Simulation summary

Within PBEsol ΔSCF on r²SCAN+rVV10 geometries, a surface Ga atom (bonded to 3 O, and to Cl of the adsorbate; 1.2 Å below the adsorbate-free surface's top heavy atom) beside reacted SiHCl3 (split into Cl2HSi (on O) and Cl (on Ga)) on a-InGaZnO4 (6.9 OH/nm²) (surface concentration Γ = 0.86 nm⁻²) (remark: its lab check passed, but had no case like this; one small patch, and a learned potential made the glass; the surface is metastable, as it has a lower form; its calibration, in a metal, may not carry over; other products may be lower) is found to have a core-level Ga 2p3/2 binding energy (from the vacuum level of the adsorbate-free surface, calibrated to one measured line) of 1122.24 eV.